First-principles data

- Nb4Ta3Mo2 [P-3m1]: TM (remark: doubtful) DOS near E_F (about ±0.2 eV) 1.037 states/eV per atom
- Pt3Pd4Sn [C2/m]: DFT (PBEsol) DOS near E_F (about ±0.2 eV) 1.048 states/eV per atom
- Mo3Co2Cu3 [R32]: DFT (PBEsol) B_0 214 GPa
- B3Sb2As [P3m1]: evGW0@PBEsol theoretical E_g^dir 1.773 eV
- Ca2Sc3Se6 [C2/m]: r2SCAN meta-GGA mean Se-site bond distance (CN = 5) 2.805 angstrom
- Mn2Ni3 [R-3m], (10-10)-plane biaxial strain: -2.4%: DFT (PBEsol) atomic volume 10.0 A^3/atom
- Mg3Be2Se2Te3 [Imm2]: optPBE-vdW electron band mass 0.22 m0
- HfTi2Zn2Al2 [C2/m], (001)-plane biaxial strain: +0.75%: DFT (PBEsol) atomic volume 16.1 A^3/atom
- V4O9 [Pnma], +1.5% axial strain in the [010] direction: TM magnetic moment per atom 0.15 μ_B/atom
- Zn7S2Se2Te3 [C2/m]: r2SCAN meta-GGA DOS near E_F (about ±0.4 eV) 0.180 states/eV per atom
- Zr5Se6Te4 [P-3m1], +0.5% biaxial strain in the (0001) plane: r2SCAN+rVV10 (0001) out-of-plane strain -0.317 %
- Al2GaP2As [I4mm], ε_biax = +1.5% in the (110) plane, all other strains zero: r2SCAN meta-GGA theoretical bandgap 0.00 eV